At the PBE+U level, monoclinic In2SnV3O8 (Cc, no. 9) shows a volume of 12.9 Å³ per atom.